DFT results

beta′-AgZn [Pm-3m] by r2SCAN (remark: without LO-TO splitting) -> highest zone-center phonon frequency 157 cm-1
zirconium(IV) sulfide (ZrS₂) [Fd3̄m] by TPSS -> computed smallest direct gap 0.424 eV
antiperovskite GaFe₃N [Pm3̄m], no spin by revPBE (remark: doubtful: the average over energy may be far from the value at the Fermi level itself, and can even change the other way) -> density of states within about 0.4 eV of the Fermi level 1.191 states/eV per atom
GaAl3P3As [Pmm2], on the lattice of InAl3P3As by PBE -> mean distance to the nearest neighbour 2.446 Å, mean distance from the Ga site to its 4 nearest neighbours 2.447 Å
ordered Ba₀.₅Sr₀.₅TeO₃ [Pm] by LDA -> formation energy -2.2 eV/atom
Pd₃Co₃Mg₂C₂ [P4̄m2] by MACE-MPA-0 (machine-learned potential) -> volume 12 Å³/atom
InCu [P4/mmm] by PBEsol -> density of states within about 0.2 eV of the Fermi level 0.370 states/eV per atom
NaLiTa2O6 [R32] by PBEsol -> lowest optical phonon at the zone centre (negative if imaginary) -136.7 cm⁻¹
Ga2AlSb3 [I-4m2] by AM05 -> mean electron effective mass 0.03 m_e
PbVO2Se [P4/mmm] by LDA -> density of states within about 0.2 eV of the Fermi level 0.418 states/eV per atom, spin polarisation near the Fermi level 64.22 %, largest spin moment on one atom 1.156 μB
Ni₄MnCo₂Fe [P4̄m2] by PBEsol -> density of states within about 0.2 eV of the Fermi level 1.026 states/eV per atom, spin polarisation near the Fermi level -9.76 %, largest spin moment on one atom 2.882 μB
PtZrSe₄, 2D sheet by AM05 -> ionization energy 4.9 eV
Sn2GeSi2 [Imm2], +1.2% uniaxial strain along [100] by LDA -> volume 25 Å³/atom
MoCSi [I4mm], +1% biaxial strain in the (001) plane by LDA -> density of states within about 0.2 eV of the Fermi level 0.717 states/eV per atom, mean Fermi velocity 4.388 10⁵ m/s
Re2CoGa [Fm-3m], on the lattice of Fe2CoGa by PBE -> density of states within about 0.2 eV of the Fermi level 1.253 states/eV per atom, mean Fermi velocity 2.605 10⁵ m/s, spin polarisation near the Fermi level -37.89 %, largest spin moment on one atom 0.668 μB
calcite-type nickel(II) carbonate, +2% uniaxial strain along [11-20], other dimensions held by PBEsol (remark: doubtful) -> mean electron effective mass 6.40 m_e